1. Au(S₂O₃)(H₂O)⁻ (aq), linear, singlet, ligand bound by 1 S; ligand, in any protonation state: thiosulfate: ωB97M-V/SMD//B3LYP-D4 with no outer waters intrinsic atomic orbital charge on Au 0.40 e, intrinsic atomic orbital charge on the S2O3 ligand -1.55 e, intrinsic atomic orbital charge on the water ligand 0.15 e, intrinsic atomic orbital charge on the most positive H 0.447 e
2. gas-phase ion-pair formation e⁻ + ReMe → Re⁺ + CH3⁻ + e⁻: CCSD(T)//ωB97X-D3(BJ) (remark: not checked against measurements) thermochemical threshold energy at 0 K 9.58 eV
3. amorphous InGaZnO4 of low density (5.24 g/cm³), Zn atom (bonded to 4 O; 2.45 Å from the defect) at interstitial H (charge -1; as H on metal; nearest metals In at 1.8 Å, Zn at 2.0 Å, Zn at 2.4 Å, Zn at 2.5 Å and In at 3.2 Å): DFT-r2SCAN (remark: not checked against measurements; a learned potential made the glass; usually not the lowest form at this charge; without the cell's charged background, about 0.2 eV higher per unit of positive charge; with the core hole its sign may differ) initial-state Zn 1s binding-energy shift (relative to its element's mean in the defect-free film) 0.07 eV, initial-state Zn 1s binding-energy shift (relative to the same atom without the defect) -0.10 eV
4. amorphous SiO₂ surface bearing 4.1 OH groups per nm², reaction O-H* + O-Ru(EtCp)* → (O)2Ru* + EtCpH (later ligand exchange; following O-H* + Ru(EtCp)(dmpd) → O-Ru(EtCp)* + Hdmpd; the grafted Ru is bonded to one O and one OH of the surface; dmpd = 2,4-dimethylpentadienyl), 1.45 nm² surface cell: HSE06-D3(BJ)//r2SCAN+rVV10 (remark: r2SCAN+rVV10 missed its lab check on barriers; a spin crossing wasn't calculated; may be largely strain; one patch of a glass that a learned potential made) activation barrier 1.18 eV, reverse barrier (from the adsorbed products) 0.29 eV, overall barrier (largest rise from any state to a later one, desorption included) 4.06 eV
5. the gas-phase dissociative ionization e⁻ + HfF2(NH2) → HfF(NH2) + F⁺ + 2 e⁻: B2GP-PLYP-D3(BJ)//ωB97X-D3(BJ) (remark: not checked against measurements; the spin-orbit correction may lower a closed shell slightly too much) thermochemical threshold energy at 0 K 24.11 eV
6. Σ27 (552)[1-10] symmetric tilt grain boundary in fcc Cu: LAK + Landauer transport (remark: the same calculation in r2SCAN missed its lab check) specific resistance 0.248 fΩ m², mean electron reflection probability 22.2 %, Landauer conductance per area 0.8935 ×10¹⁵ S/m²
7. Mo (110), bare, reaction [C4H9O3P]H* + Ru(EtCp)2 → [C4H9O3P]Ru(EtCp)* + EtCpH (Ru(EtCp)2 = bis(ethylcyclopentadienyl)ruthenium) at a full inhibitor layer of butylphosphonic acid (bound by BuPO3H2 → PC4H10O3* + ½ H2; 5.9 per nm²), less one molecule per cell,, 1.54 nm² supercell, gas pressure 10 Pa: transition-state theory on r2SCAN+rVV10 (remark: not checked against measurements; from a constrained structure, not a true saddle; the final products' energy is unknown; the reference layer relaxed to a lower form; with estimated vibrations) log10 of the net rate per site in s⁻¹, ignoring competing reactions (150 °C) -73.5, log10 of the net rate per site in s⁻¹, ignoring competing reactions (250 °C) -59.7, log10 of the net rate per site in s⁻¹, ignoring competing reactions (350 °C) -50.4
8. Ni2Ga3 [P-3m1]: RPBE (remark: not checked against measurements) electron-phonon coupling constant λ 0.199, transport electron-phonon coupling constant λ_tr (along a) 0.220, transport electron-phonon coupling constant λ_tr (along c) 0.199, logarithmic average phonon energy ω_log 16.5 meV
9. amorphous In-Zn oxide (In:Zn = 1:2), O atom (bonded to 2 In and 1 Zn; to 2 In and 2 Zn without the defect; 2.30 Å from the defect) at an O vacancy (charge +2; the missing O was bonded to 4 In; nearest metals In at 2.4 Å, In at 2.4 Å, In at 2.5 Å, In at 2.7 Å and Zn at 3.0 Å): HSE06 on r2SCAN geometries (remark: such values missed their lab check; a learned potential made the glass; the structure isn't a minimum in HSE06) quadrupole coupling C_Q of ¹⁷O 3.04 MHz
10. Tc + Pb system (two neutral atoms in free space), lowest electronic state found, head-on collision, vs. center-of-mass energy: scalar-relativistic r2SCAN (remark: not checked against measurements; r2SCAN's free Tc atom has a configuration that isn't the lowest in CCSD(T); lacks spin-orbit coupling, which matters here) distance of closest approach (at 1 eV) 2.045 Å, distance of closest approach (at 3 eV) 1.959 Å, distance of closest approach (at 10 eV) 1.784 Å, distance of closest approach (at 30 eV) 1.552 Å, distance of closest approach (at 100 eV) 1.258 Å
11. the gas-phase abstraction SiH2I2 + H → SiH2I + HI: PW6B95-D3(BJ)//ωB97X-D3(BJ) (remark: the same calculation in ωB97M-V missed its lab check on activation energies) activation enthalpy at 298 K (from separated reactants, doublet path) 6.8 kJ/mol
12. ferroelectric orthorhombic HfO₂, Va_O-Va_O pair, charge -1, spin 1/2, on the O site with 4 Hf at a mean 2.18 Å and the O site with 4 Hf at a mean 2.18 Å, about C1 symmetry, nucleus: Hf with 6 O at 2.09 to 2.33 Å, 3.39 Å from the atom with the most spin: DD-PBE0 on HSE06 geometries (remark: hardly checked against measurements for such a metal; this charge is never the stable one; the electron may be partly the host's own; the orbital term is left out, and may be large; the isotropic part lacks core polarization) isotropic ¹⁷⁷Hf hyperfine coupling a -16.0 MHz, axial ¹⁷⁷Hf hyperfine coupling b (A∥ = a + 2b) -1.72 MHz
13. Si(100)-(2×1):H with one H on each dimer atom, etch step (*Si)2(*SiH)SiH + Br2(g) → (*Si)2SiHBr + *SiHBr (Br2 breaking the Si-Si dimer bond), 1.18 nm² surface cell: transition-state theory on r2SCAN+rVV10 (remark: this method missed its lab check on barriers; a lower path may exist) log10 of the rate of crossing the barrier in s⁻¹ (from the gas at 1 Torr, per free site, 25 °C) 0.7, log10 of the rate of crossing the barrier in s⁻¹ (from the gas at 1 Torr, per free site, 250 °C) 1.4, log10 of the rate of crossing the barrier in s⁻¹ (from the gas at 1 Torr, per free site, 600 °C) 1.9, log10 of the rate constant of crossing the barrier in s⁻¹ (from the adsorbed state, 25 °C) 5.7, log10 of the rate constant of crossing the barrier in s⁻¹ (from the adsorbed state, 250 °C) 8.6, log10 of the rate constant of crossing the barrier in s⁻¹ (from the adsorbed state, 600 °C) 10.2
14. H-terminated 4H-SiC(0001̄) with bilayer steps, reaction SiH4(g) + H* → SiH3* + H2(g) (exchange with a surface group; the molecule's Si atom gives one of its own H atoms to the leaving group, and takes the surface's) at a surface Si atom at a step's edge, 2.62 nm² surface cell: transition-state theory on r2SCAN+rVV10 (remark: not checked against measurements) log10 of the rate of crossing the barrier in s⁻¹ (from the gas at 1 Torr, per free site, 1100 °C) -2.3, log10 of the rate of crossing the barrier in s⁻¹ (from the gas at 1 Torr, per free site, 1350 °C) -0.9, log10 of the rate of crossing the barrier in s⁻¹ (from the gas at 1 Torr, per free site, 1600 °C) 0.1
15. O₂ on bare C-type (bixbyite) Y₂O₃(111), molecular adsorption, coverage 0.52 nm⁻²: r2SCAN+rVV10 deformation energy of the surface 0.03 eV, deformation energy of the adsorbate 0.02 eV, interaction energy of the deformed adsorbate and surface -0.39 eV, nonlocal dispersion term of the adsorption energy -0.13 eV, zero-point energy change on adsorption 0.02 eV, highest harmonic wavenumber of the adsorbate 1427 cm-1
16. the gas-phase dissociative electron attachment e⁻ + InF(OH)2 → InF(OH) + OH⁻: ωB97M-V//ωB97X-D3(BJ) (remark: not checked against measurements) thermochemical threshold energy at 0 K 1.77 eV
17. V_O centre in the near-interface region of the Al₂O₃/4H-SiC(0001) system, 5.9 Å into the amorphous Al2O3 from interface 1, the Si face, (0001), of 4H-SiC against Al2O3, at a site bonded to 3 Al, Fermi level at the VBM of 4H-SiC, against O2 molecules: HISS (remark: one site in one model; includes a wider rearrangement of the stack; not converged with the cell's size; not checked against measurements) formation energy (charge +1) 4.08 eV, formation energy (charge 0) 5.90 eV
18. NiSi [Pnma], freestanding 0.77 nm (100) film, 12 atomic layers thick, terminated on each side by Si 0.87 Å above the next Ni plane before relaxation, ordered top-side N adsorption at 5.4×10¹⁴ atoms/cm²: PBEsol on rescaled r2SCAN geometries (remark: partly reconstructed from the ideal cut) density of states at the Fermi level (per atom of the conductor) 0.377 states/(eV atom)
19. a-SiO₂/a-InGaZnO₄ interface with a nearby oxygen vacancy, 5.9 Å into the amorphous SiO2 from interface 2, total charge 0, reaction: Si-Si + H2O → Si-OH + H-Si: r2SCAN+rVV10 + transition-state theory with a kT/h prefactor (remark: one path at one site in one model; not checked against measurements) log10 of the zero-point-corrected forward rate per second (at 125 °C) -8.8, log10 of the zero-point-corrected forward rate per second (at 400 °C) 0.3, log10 of the zero-point-corrected reverse rate per second (at 125 °C) -9.5, log10 of the zero-point-corrected reverse rate per second (at 400 °C) -0.1
20. the gas-phase dissociative electron attachment e⁻ + MoCp(NH2) → Mo(NH2)⁻ + Cp: r2SCAN-D4//ωB97X-D3(BJ) (remark: not checked against measurements) thermochemical threshold energy at 0 K 3.18 eV
21. one Ag atom on free-standing monolayer GaS with one S vacancy in the upper face, where it lands from above: r2SCAN+rVV10 Bader charge of Ag -0.15 e, Hirshfeld moment of Ag 0.20 μB, net spin moment 1 μB, shortest Ag-Ga distance 2.52 Å
22. a-In-Ga-O (In:Ga = 1:2) containing an O_i defect, at a site where it rests at charge 0 as a peroxide ion, with O bonded to Ga at 1.82 Å, and O bonded to Ga at 1.81 Å, Ga at 2.22 Å, Fermi level at the conduction band minimum, against ½O2: HISS (remark: a learned potential made the glass; not checked against measurements, and a related check on crystals missed; one site in one model) formation energy (charge 0) 1.18 eV
23. amorphous In-Zn-O (In:Zn = 1:5) containing one interstitial O₂ molecule, charge 0, as a triplet O2 molecule, with O bonded to Zn at 2.35 Å, Zn at 2.46 Å, and O bonded to Zn at 2.43 Å: DFT-r2SCAN (remark: a learned potential made the glass) O-O bond length 1.237 Å, highest harmonic wavenumber of the defect's atoms, with the host held 1349 cm-1, mean Bader charge of that O -0.14 e
24. gas-phase reaction Ga(NMe2) → GaH + MeN=CH2: ωB97M-V//PBE0-D3(BJ) (remark: not checked against measurements; the saddle lies below the separated products) activation enthalpy at 298 K (one step) 150.2 kJ/mol, Gibbs energy of activation at 298 K and 1 bar (one step) 146 kJ/mol, Gibbs energy of activation at 500 K and 1 bar (one step) 144 kJ/mol, Gibbs energy of activation at 700 K and 1 bar (one step) 142 kJ/mol
25. SrSnO₃ crystallized in a perovskite lattice, (001)-oriented film under -1% biaxial strain, space group P21/m: DD-PBE0 on r2SCAN+rVV10 geometries (remark: not checked against measurements) calculated band gap 4.29 eV
26. gas-phase reaction Si(CH3)3(N(CH3)2) + Si(OH)(NH2)3 → Si(CH3)3(OSi(NH2)3) + HN(CH3)2, second reactant: a molecular model of a silanol on nitride; surface modeled: silicon nitride: ωB97X-D3(BJ) reaction entropy at 298 K and 1 bar -12.6 J/(mol K), zero-point contribution to the reaction enthalpy 3.6 kJ/mol
27. aqueous-phase Ge-O bond scission by HF in the SiGe oxide model cluster Ge(OH)₃-OSi(OH)₃, associative pathway, 3 additional explicit waters, etchant concentration 1 mol/L: LC-ωPBE-D3(BJ)/SMD//B3LYP-D4 (remark: this method missed its lab check; the change with temperature is unreliable) log10 of the Eyring rate per bond in s⁻¹ (80 °C, 1 mol/L of etchant) 6.2
28. L12 PtCu₃: r2SCAN (VASP) (remark: not checked against measurements) product ρλ of resistivity and mean free path (constant mean free path) 8.54 ×10⁻¹⁶ Ω m²
29. bare (111)-oriented rhodium surface, Si atom (in SiH; bonded to H, and to 3 Rh of the surface; one of 2 alike) of reacted Si2H6 (split into H2Si2 (on Rh) and 4 × H (on Rh)), at a coverage of 1.01/nm²: RPBE ΔSCF on r2SCAN+rVV10 geometries (remark: not checked against measurements; other products may be lower) core-level Si 2p3/2 binding-energy shift (relative to Si bonded to 3 H and Si in gaseous Si2H6, after adding the adsorbate-free surface's work function) -2.29 eV
30. LuOs₂ [P6₃/mmc]: RPBE (remark: not checked against measurements) ballistic conductance per area (across the (0001) plane) 0.924 ×10¹⁵ S/m², ballistic conductance per area (across the (10-10) plane) 0.495 ×10¹⁵ S/m², ballistic conductance per area (across the (11-20) plane) 0.506 ×10¹⁵ S/m², ballistic conductance per area (across the (10-11) plane) 0.672 ×10¹⁵ S/m², ballistic conductance per area (mean over all planes) 0.698 ×10¹⁵ S/m²
31. an O vacancy with added 2 H near the interface of amorphous Al2O3 on amorphous In3GaZn2O8, 2.6 Å into the amorphous In3GaZn2O8 from interface 1: DFT-HSE06 (remark: one site in one model; the defect moves or rebonds away from this site; a lower structure may be missing; the passivant doesn't stay bonded at the defect; an unsure charge correction; not checked against measurements) binding energy (positive if bound) relative to 2 free H atoms (Fermi level at the VBM of amorphous In3GaZn2O8) 9.79 eV, binding energy (positive if bound) relative to 2 free H atoms (Fermi level at mid-gap of amorphous In3GaZn2O8) 7.53 eV
32. Al7BN8 [Cm], Ge on B's site, an ordered alloy: DD-RSH-CAM distance from the Ge atom to its nearest neighbour, N (charge +1) 1.87 Å, displacement of the Ge atom from the lattice site (charge +1) 0.05 Å, distance from the Ge atom to its nearest neighbour, N (charge -1) 1.96 Å, displacement of the Ge atom from the lattice site (charge -1) 0.10 Å